Calculated properties

1. TaOs in P4/mmm: DFT (r2SCAN) total magnetic moment per atom 0.00 Bohr magnetons per atom
2. CsKP4O11 in C2: DFT (r2SCAN) total magnetic moment per atom 0.00 Bohr magnetons per atom
3. CrNi in P4/mmm: DFT (r2SCAN) total magnetic moment per atom 0.10 Bohr magnetons per atom
4. Ca3TlAs in Cmcm: DFT (r2SCAN) total magnetic moment per atom 0.00 Bohr magnetons per atom
5. Na2CuNiO4 in C2/m: r2SCAN+U total magnetic moment per atom 0.00 Bohr magnetons per atom
6. RbLuMgF6 in F-43m: r2SCAN+rVV10 total magnetic moment per atom 0.00 Bohr magnetons per atom
7. Th2Ru3Ir3B4 in Imm2: BEEF-vdW total magnetic moment per atom 0.00 Bohr magnetons per atom
8. NaBaAs in P63/mmc: hybrid DFT (HSE06) total magnetic moment per atom 0.00 Bohr magnetons per atom